Calculated properties

We ran LAK on interstitial O in a stack of monoclinic HfO2(001) between TiN(111) electrodes (0.9 Å from the electrode's outer plane at interface 1, 6.3×10¹³ per cm²) (remark: one site in one model; not checked against measurements) and found that its defect formation energy at the electrode Fermi level, referenced to O2 molecules is -5.16 eV. When interstitial H in a stack of amorphous HfO2 between Pt(111) electrodes (1.9 Å from the electrode's outer plane at interface 1, 9.9×10¹³ per cm²) is calculated with HSE06 hybrid DFT (remark: one site in one model; run without spin; not checked against measurements), the defect formation energy at the electrode Fermi level, referenced to H2 molecules is -1.00 eV. When a V_O in an m-HfO2(010) stack with Mo(110) electrodes on both sides and 5.6 excess O/nm² (within the monoclinic HfO2 layer, d = 6.8 Å from the electrode's outermost plane, interface 1, 4 Hf neighbours, 9.4×10¹³ cm^-2) is calculated with LAK (remark: one site in one model; not checked against measurements), the defect formation energy at the electrode Fermi level, referenced to O2 molecules is 6.69 eV, the O scavenging energy, site to electrode interstitial (negative if favorable) is 6.02 eV and the energy cost of taking O from this site to the nearer interface (negative = energy gain) is 2.87 eV. We ran HSE06 hybrid DFT on an O vacancy in a stack of monoclinic HfO2(010) between W(110) electrodes (1.3 Å from the electrode's outer plane at interface 2, at a site bonded to 1 Hf + 3 W, 9.4×10¹³ per cm²) (remark: one site in one model; includes a wider rearrangement of the stack; not checked against measurements) and found that its defect formation energy at the electrode Fermi level, referenced to O2 molecules is 4.45 eV, its O scavenging energy, site to electrode interstitial (negative if favorable) is 5.10 eV and its energy cost of taking O from this site to the nearer interface (negative = energy gain) is 0.36 eV. When an oxygen vacancy in a TiN(001)/a-ZrO2/TiN(001) electrode stack (in a-ZrO2, 9.4 Å from the outermost atomic plane of the electrode at interface 2, coordinated by 4 Zr, 8.6×10¹³ cm⁻²) is calculated with HSE06 hybrid DFT (remark: one site in one model; includes a wider rearrangement of the stack; far spins add noise; not checked against measurements), the defect formation energy at the electrode Fermi level, referenced to O2 molecules is 5.57 eV, the O scavenging energy, site to electrode interstitial (negative if favorable) is 7.14 eV, the energy change on transferring O from this site to a pre-existing N vacancy in the gate metal (negative if favorable) is 1.55 eV and the energy cost of taking O from this site to the nearer interface (negative = energy gain) is 0.93 eV. We ran r2SCAN meta-GGA on an O vacancy in a TiN(111)/orthorhombic Hf0.5Zr0.5O2/TiN(111) stack with 5.6 extra O atoms per nm² (host: orthorhombic Hf0.5Zr0.5O2, site coordination: 1 Hf + 2 Zr, distance from electrode surface plane: 3.8 Å at interface 2, density: 6.3×10¹³ cm⁻²) (remark: one site in one model; not checked against measurements) and found that its defect formation energy at the electrode Fermi level, referenced to O2 molecules is 6.10 eV, its O scavenging energy, site to electrode interstitial (negative if favorable) is 7.23 eV, its energy change on transferring O from this site to a pre-existing N vacancy in the gate metal (negative if favorable) is 1.17 eV and its energy cost of taking O from this site to the nearer interface (negative = energy gain) is 2.27 eV. We ran HSE06 hybrid DFT on an O vacancy in an Mo(110)/amorphous Al2O3/Mo(110) stack with 6.2 more O per nm² (in a-Al2O3, 8.2 Å from the outermost atomic plane of the electrode at interface 1, coordinated by 3 Al, 8.9×10¹³ cm⁻²) (remark: one site in one model; only metastable here; not checked against measurements) and found that its defect formation energy at the electrode Fermi level, referenced to O2 molecules is 6.62 eV, its O scavenging energy, site to electrode interstitial (negative if favorable) is 5.93 eV and its energy cost of taking O from this site to the nearer interface (negative = energy gain) is 2.14 eV. We ran r2SCAN meta-GGA on an nitrogen vacancy in a TaN(001)/a-Al2O3/TaN(001) electrode stack (in the interfacial atomic layer of the electrode at interface 1, 1 Al and 5 Ta nearest neighbours, areal density 8.0×10¹³ cm⁻²) (remark: one site in one model; includes a wider rearrangement of the stack; not checked against measurements) and found that its defect formation energy at the electrode Fermi level, referenced to N2 molecules is 2.79 eV. When TiN(001)/a-Al2O3/TiN(001) stack with an interstitial O (in the electrode, 2.5 Å from interface 1, 8.6×10¹³ cm⁻²) is calculated with HSE06 hybrid DFT (remark: one site in one model; the defect moves or rebonds away from this site; includes a wider rearrangement of the stack; not checked against measurements), the defect formation energy at the electrode Fermi level, referenced to O2 molecules is 0.86 eV. We ran LAK on La-for-Ti substitution in a monoclinic HfO2(001) stack with Ti3AlC(001) electrodes on both sides (7.5×10¹³ cm⁻² in the electrode's outermost atomic plane at interface 1, on a site with bonds to 4 Al, 1 C and 1 O) (remark: one site in one model; far spins add noise; not checked against measurements) and found that its ΔE_form (Fermi level of the electrode, dhcp La and hcp Ti reference phases) is 1.08 eV. When N replacing O in the W(110) / a-Al2O3 / W(110) stack with 6.2 O atoms per nm² in excess (site coordinated to 1 Al and 3 W, 1.2 Å from the electrode's surface plane at interface 1, 8.8×10¹³ cm⁻²) is calculated with DFT (PBEsol) (remark: one site in one model; not checked against measurements), the E_f at the electrode's E_F (N2 and O2 molecule references) is 1.86 eV. When Cl on O's site in a stack of orthorhombic Hf0.5Zr0.5O2 between W(001) electrodes with 6.0 more O per nm² (site coordinated to 1 W and 2 Zr, 1.5 Å from the electrode's surface plane at interface 1, 7.5×10¹³ cm⁻²) is calculated with LAK (remark: one site in one model; the defect moves or rebonds away from this site; far spins add noise; not checked against measurements), the E_f at the electrode's E_F (Cl2 and O2 molecule references) is 3.90 eV. We ran HSE06 hybrid DFT on substitutional Si at the Al site in amorphous Al2O3 between two Ru(0001) electrodes (site coordinated to 3 O and 2 Ru, 2.4 Å from the electrode's surface plane at interface 1, 10.5×10¹³ cm⁻²) (remark: one site in one model; run without spin; a hybrid's energy for a metal is a doubtful reference; not checked against measurements) and found that its formation energy at the electrode's Fermi level (against Si and fcc Al) is 0.95 eV. We ran LAK on an oxygen vacancy in a stack of (001)-oriented monoclinic HfO2 between two TaN(001) electrodes (within the monoclinic HfO2 layer, d = 6.2 Å from the electrode's outermost plane, interface 2, 3 Hf neighbours, 7.5×10¹³ cm^-2) (remark: one site in one model; not checked against measurements) and found that its defect formation energy at the electrode Fermi level, referenced to O2 molecules is 6.87 eV, its O scavenging energy, site to electrode interstitial (negative if favorable) is 4.73 eV, its energy change on transferring O from this site to a pre-existing N vacancy in the gate metal (negative if favorable) is 4.68 eV and its energy cost of taking O from this site to the nearer interface (negative = energy gain) is 1.04 eV. We ran r2SCAN meta-GGA on F replacing O in the W(110) / a-SiO2 / W(110) stack with 1.8 O atoms per nm² in excess (site coordinated to 1 Si and 2 W, 3.0 Å from the electrode's surface plane at interface 1, 8.8×10¹³ cm⁻²) (remark: one site in one model; the defect moves or rebonds away from this site; includes a wider rearrangement of the stack; not checked against measurements) and found that its E_f at the electrode's E_F (F2 and O2 molecule references) is -0.79 eV. When V_O in TiN(001)/a-Ta2O5/TiN(001) with 5.2×10¹⁴ cm⁻² extra O (in a-Ta2O5, 4.4 Å from the outermost atomic plane of the electrode at interface 1, coordinated by 2 Ta, 8.6×10¹³ cm⁻²) is calculated with r2SCAN meta-GGA (remark: one site in one model; includes another atom's leaving its site; includes a wider rearrangement of the stack; not checked against measurements), the defect formation energy at the electrode Fermi level, referenced to O2 molecules is 4.16 eV, the ΔE_scav for this O taking an inner N site of the electrode, with the N displaced towards or into the interface, negative if favorable is 4.32 eV, the energy change on transferring O from this site to a pre-existing N vacancy in the gate metal (negative if favorable) is -0.56 eV and the energy cost of taking O from this site to the nearer interface (negative = energy gain) is 2.66 eV.